Computed values

H-terminated Si(100)-(2×1), one H per surface dimer atom, reaction Si-H* + B2H6 → Si-B2H5* + H2, 1.18 nm² supercell
functional: rev-vdW-DF2//r2SCAN+rVV10
remark: not checked against measurements; other bonds change too; the gaseous product is hardly bound there
reaction energy from the separated reactants to the adsorbed products: 1.04 eV

the reaction SiOH* → OH* + Si* on Mo(321)
functional: optB88-vdW//rev-vdW-DF2
remark: not checked against measurements
reaction energy with each species adsorbed separately: -0.99 eV

Cu2O(100) with 5.6 bridging OH per 100 Å² (model for the native oxide on copper), reaction O-H* + MoCp2H2 → O-MoH2(C5H5)* + CpH (with that O pulled off the surface; MoCp2H2 = bis(cyclopentadienyl)dihydridomolybdenum), 1.43 nm² supercell
functional: optB88-vdW//r2SCAN+rVV10
remark: not checked against measurements; other bonds change too
reaction energy from the separated reactants to the adsorbed products: -0.13 eV
E(separated products) − E(separated reactants): -0.03 eV
by-product desorption energy: 0.10 eV

methylated amorphous SiO2 (a model of SiOCH), with 2.8 Si-CH3 and 1.4 OH per nm², reaction O-[C3H9Si]* + Hf(NMe2)4 → O-Hf(NMe2)3* + [C3H9Si]NMe2 (Hf(NMe2)4 = tetrakis(dimethylamido)hafnium) at a full inhibitor layer of (dimethylamino)trimethylsilane (bound by SiMe3(NMe2) + H* → SiC3H9* + C2H7N; 0.7 per nm²), 1.45 nm² cell
functional: ωB97M-V//r2SCAN+rVV10
remark: not checked against measurements; one patch of a glass that a learned potential made; the slab may have a lower form
reaction energy from the separated reactants to the adsorbed products: -1.05 eV
E(separated products) − E(separated reactants): -0.64 eV

reaction O2* → 2 O* on Ru(0001) precovered with 1.3 chd per nm², 1.59 nm² cell, chd: 1,3-cyclohexadiene
functional: RPBE//rev-vdW-DF2
remark: not checked against measurements; an adsorbed state may be short-lived; the search may have missed a lower arrangement of the layer
reaction energy with each species adsorbed separately: -3.61 eV

the reaction CH3NCH2* → CH3NCH* + H* on Mo/Si-terminated tetragonal MoSi2(110)
functional: r2SCAN+rVV10//rev-vdW-DF2
remark: not checked against measurements
reaction energy with each species adsorbed separately: -0.01 eV

Cu(111) (clean surface), reaction [C4H9S]* + HfI4 → I* + [C4H9S]HfI3 at a full inhibitor layer of butanethiol (bound by BuSH → C4H9S* + ½ H2; 6.1 per nm²), 1.48 nm² supercell
functional: rev-vdW-DF2//r2SCAN+rVV10
remark: not checked against measurements; a surface atom is drawn up, over an unknown barrier
reaction energy from the separated reactants to the adsorbed products: 1.12 eV
E(separated products) − E(separated reactants): 1.77 eV

amorphous Si3N4 with 4.3 F and 4.3 NH per nm², etch step (*N)2SiF2 + H2O(g) → (*N)SiF2(OH) + *NH (H2O breaking the Si-N back bond; once the site has reacted with 1 HF), reactant-state bonds at one Si centre: r(Si–F) = 1.58/1.58 Å, r(Si–N) = 1.73/1.74 Å, cell area = 1.16 nm²
functional: RPBE//r2SCAN+rVV10
remark: not checked against measurements; its edge-sharing tetrahedra may be unusually reactive; one patch of a glass that a learned potential made; one site of one small amorphous model; the surface is metastable, as it has a lower form
reaction energy from the separated reactants to the product: -0.26 eV

the reaction CH3N(CH)CH* → CH3NCH* + CH* on Al/Rh-terminated RhAl(110)
functional: r2SCAN+rVV10//rev-vdW-DF2
remark: not checked against measurements
reaction energy with each species adsorbed separately: -0.33 eV

Si0.75Ge0.25(001) 2×1, H-covered, strained to Si, −1.0%, reaction GeH4(g) + H* → GeH3* + H2(g) (exchange with a surface group; the molecule's Ge atom gives one of its own H atoms to the leaving group, and takes the surface's) at a surface Si atom, 2.36 nm² surface cell
functional: rev-vdW-DF2//r2SCAN+rVV10
remark: not checked against measurements; one random arrangement of the alloy; other bonds change too
E(separated products) − E(separated reactants): -0.34 eV
product-complex energy relative to the separated reactants (products adsorbed, not yet desorbed): -0.38 eV
product desorption energy: 0.04 eV

otherwise adsorbate-free β2(2×4) GaAs(001), reaction Cl* + H* → HCl(g) (recombinative desorption) at a threefold atom at the trench's edge and the dimer atom that it bears (Ga-Cl and As-H), 2.55 nm² surface cell
functional: r2SCAN+rVV10
remark: not checked against measurements
E_rxn to fully separated products: 1.43 eV
ΔE_rxn (adsorbed products, before desorption): 1.10 eV
product desorption energy: 0.33 eV

decomposition of CH3NH2* into CH3NH* and H* over Si/Ti-terminated TiSi2(131) in the C54 phase (lattice constants ordered a < b < c)
functional: RPBE//rev-vdW-DF2
remark: not checked against measurements
reaction energy with each species adsorbed separately: 0.32 eV

the reaction CH3CCCCH3* → CH3CC* + CH3C* on Al/Ni-terminated NiAl(110)
functional: rev-vdW-DF2
remark: not checked against measurements
reaction energy with each species adsorbed separately: 0.30 eV

C2H4(a) → CH2CH(a) + H(a) on the (110) face of CsCl-prototype RuSi terminated by both Ru and Si
functional: rev-vdW-DF2
remark: not checked against measurements
reaction energy with each species adsorbed separately: 0.30 eV

OH-terminated a-WO3 (4.1 OH/nm²) as a model for tungsten native oxide, reaction Ru(tmm)(CO)3 → Ru(tmm)(CO)2* + CO (Ru(tmm)(CO)3 = tricarbonyl(trimethylenemethane)ruthenium) at a full inhibitor layer of trimethoxy(propyl)silane (bound by Si(nPr)(OMe)3 + H* → SiC5H13O2* + CH4O; 2.0 per nm²), 1.46 nm² supercell
functional: rev-vdW-DF2//r2SCAN+rVV10
remark: not checked against measurements; one patch of a glass that a learned potential made
reaction energy from the separated reactants to the adsorbed products: 1.55 eV
E(separated products) − E(separated reactants): 1.55 eV

clean (100) surface of TiN, reaction Ru(dmbd)(CO)3 → Ru(CO)3* + dmbd* (Ru(dmbd)(CO)3 = tricarbonyl(2,3-dimethylbutadiene)ruthenium) at a full inhibitor layer of trimethoxy(propyl)silane (bound by Si(nPr)(OMe)3 → SiC5H13O2* + CH3O*; 1.7 per nm²), less one molecule per cell,, 1.78 nm² supercell
functional: rev-vdW-DF2//r2SCAN+rVV10
remark: not checked against measurements; its electronic state is in doubt
reaction energy from the separated reactants to the adsorbed products: -1.63 eV

dissociation of Mo(NH)(OH)Cl* into Mo(OH)Cl* and NH* on Mo/N-terminated β-Mo2N(001)
functional: rev-vdW-DF2
remark: this method puts whole depositions too far uphill
reaction energy with each species adsorbed separately: -0.01 eV

the reaction CCO* → C2* + O* on Rh(211)
functional: optB88-vdW//rev-vdW-DF2
remark: not checked against measurements
reaction energy with each species adsorbed separately: 0.08 eV

the reaction CHCHCHCC* → CHCHCC* + CH* on Al-terminated Al3Ta(110)
functional: optB88-vdW//rev-vdW-DF2
remark: not checked against measurements
reaction energy with each species adsorbed separately: 0.44 eV

cyclo[CH(SiCl3)CHCHCHCH]* ⟶ (Cp)* + SiCl3* on NiSi(111) with mixed Ni/Si termination
functional: RPBE//rev-vdW-DF2
remark: not checked against measurements
reaction energy with each species adsorbed separately: -0.57 eV

reaction Co(CH3CH(CH2)CH3)Cl* → CoCl* + CH3CH(CH2)CH3* on Al/Co-terminated CoAl(110)
functional: optB88-vdW//rev-vdW-DF2
remark: this method puts whole depositions too far uphill; the program warned about an electronic state
reaction energy with each species adsorbed separately: -0.35 eV

elementary step Al(CH3)Br* + * → Al(CH3)* + Br* on Al3Ti(110) with Al termination
functional: RPBE//rev-vdW-DF2
remark: this method puts whole depositions too far uphill
reaction energy with each species adsorbed separately: 0.12 eV

surface step RuHCl(CO)3* + H* ⟶ RuCl(CO)3* + H2* on RuAl(100) terminated by Al
functional: r2SCAN+rVV10//rev-vdW-DF2
remark: this method puts whole depositions too far uphill
reaction energy with each species adsorbed separately: 0.15 eV

step TaI5* + Si* → TaI4* + SiI* on TaSi2(10-12) with Si termination
functional: r2SCAN+rVV10//rev-vdW-DF2
remark: this method puts whole depositions too far uphill
reaction energy with each species adsorbed separately: -1.17 eV